DFT results

According to PBEsol, the (110) face of NiY2F8 (space group #12) (d_slab = 11.0 Å) has a calculated band gap E_g of 1.3 eV.
According to HSE06, the (10-10) surface of MgCuSb (space group P63mc) (11.2 Å film) has a calculated band gap E_g of 0.0 eV.
At the HSEsol level, the (11-20) face of Zn2Au2YSr (space group #164) (d_slab = 9.1 Å) shows a calculated band gap E_g of 0.0 eV.
At the r2SCAN level, the (11-20) face of TlLuS2 (space group #166) (d_slab = 5.8 Å) shows a calculated band gap E_g of 1.3 eV.
At the HISS+SOC level, Al2AgCuPtRhTi2 (space group #82) shows a calculated band gap E_g of 0.0 eV.
According to LDA, the (001) face of CdAs2 (cadmium diarsenide) (space group #92) (d_slab = 10.3 Å) has a calculated band gap E_g of 1.0 eV. In the lab, bulk CdAs2 (tetragonal, I4122) shows a band gap of 1.0 eV.
According to HSE03, the (110) face of Ga4ZnMn5 (space group #123) (d_slab = 7.6 Å) has a calculated band gap E_g of 0.0 eV.
At the CAM-B3LYP level, Cd6K3Rb3As5P (space group #157) shows a calculated band gap E_g of 2.8 eV.